Simulation summary

## Ga₂AlSb₃ (No. 157), Sn on the Sb site (next to 4 Ga), 1 of 18 replaced
r²SCAN+SOC results
remark: doubtful: it includes the strain energy of another functional's geometry
substitutional energy: 0.68 eV

## TiMo₃S₅Se₃ (No. 8), Sb on the Se site (site 2 of 3), 1 of 6 replaced
HSE06 results
remark: doubtful: it includes the strain energy of another functional's geometry
substitutional energy: 2.23 eV

## Au₆Si (No. 123), Cu on the Au site (site 2 of 3), 1 of 24 replaced
PET-OMAD-S (machine-learned potential) results
substitutional energy: 0.04 eV

## MgCd₂Hg₄Te₇ (No. 1), Al on the Cd site (site 2 of 2), 1 of 4 replaced
LDA results
remark: doubtful: it includes the strain energy of another functional's geometry
substitutional energy: 0.41 eV

## K₂AuAgO₄ (No. 6), Cu on the Ag site, 1 of 4 replaced
r²SCAN+D3(BJ)-ATM results
substitutional energy: -1.37 eV

## La₂Pt₃AgSn₄ (No. 115), Ge on the Sn site (site 2 of 3), 1 of 16 replaced
optB88-vdW results
remark: doubtful: it includes the strain energy of another functional's geometry
substitutional energy: -0.19 eV

## InNiSn (No. 216), Co on the Ni site, 1 of 8 replaced
PBEsol results
substitutional energy: 0.53 eV

## In3Se4 (R-3m), P substituting for Se (3-fold site), 1 in 16
SG4 results
remark: doubtful: it includes the strain energy of another functional's geometry
substitutional energy: 1.40 eV

## SnPtS₃Se (No. 12), Bi on the Pt site, 1 of 8 replaced
r²SCAN+SOC results
substitutional energy: 1.50 eV

## BaMg₂Ga₆ (No. 71), K on the Ba site, 1 of 4 replaced
WC results
remark: doubtful: it includes the strain energy of another functional's geometry
substitutional energy: 1.48 eV

## SrPt₃ (No. 12), Ag on the Pt site (site 2 of 3), 1 of 27 replaced
HSE06 results
remark: doubtful: it includes the strain energy of another functional's geometry
substitutional energy: 0.19 eV

## La₃Pt₄ (No. 148), Pd on the Pt site (site 2 of 3), 1 of 16 replaced
MACE-MPA-0 (machine-learned potential) results
substitutional energy: 0.40 eV

## L21 Co₂MnGa, Ir on the Ga site, 1 of 8 replaced
r2SCAN results
substitutional energy: 0.31 eV

## La2GaAl5 (Amm2), Pb substituting for Ga, 1 in 4
r²SCAN+SOC results
remark: doubtful
substitutional energy: 0.64 eV

## L12 Ni3Sn (Pm-3m), Ge substituting for Sn, 1 in 8
rSCAN results
remark: doubtful: it includes the strain energy of another functional's geometry
substitutional energy: -0.28 eV

## stannite-type copper zinc germanium sulfide, Pb on the Ge site, 1 of 4 replaced
PBEsol results
substitutional energy: 1.09 eV

## CuTiGe (No. 139), Al on the Ge site, 1 of 18 replaced
SG4 results
remark: doubtful: it includes the strain energy of another functional's geometry
substitutional energy: 1.08 eV

## CdGeTeO₆ (No. 149), N on the O site, 1 of 18 replaced
PBEsol results
substitutional energy: 4.48 eV

## PtMn (No. 123), vanadium on the Pt site, 1 of 16 replaced
r2SCAN results
remark: doubtful: it includes the strain energy of another functional's geometry
substitutional energy: 1.98 eV

## zinc-blende aluminum arsenide, Ni on the Al site, 1 of 16 replaced
MACE-MPA-0 (machine-learned potential) results
substitutional energy: 1.57 eV

## cubic chromium nitride, Au on the Cr site, 1 of 16 replaced
PBEsol results
remark: not the ground state
substitutional energy: 6.27 eV

## CdSiSb₂ (No. 122), Ga on the Si site, 1 of 8 replaced
PBEsol results
remark: doubtful
substitutional energy: -0.32 eV

## CaAu₂AgZn₂ (No. 164), Li on the Zn site, 1 of 12 replaced
HSE06 results
substitutional energy: -0.19 eV

## AgCuHgGeTe4 (I-4), Cd substituting for Hg, 1 in 5
vdW-DF2 results
substitutional energy: -0.89 eV